DFT results

cubic ZnSe (110) on a cubic CaO (100) substrate by r²SCAN+rVV10 with HSE06 band edges → ΔEv (film relative to the substrate) 0.555 eV, ΔEc (film relative to the substrate) -2.42 eV
P-62m Pd2Si(10-10) on Fd-3m C(110), fit 3 by r²SCAN+rVV10 with HSE06 band edges (remark: this method failed a lab check: a barrier's change between two metals on one substrate) → n-SBH 4.29 eV, p-SBH 1.01 eV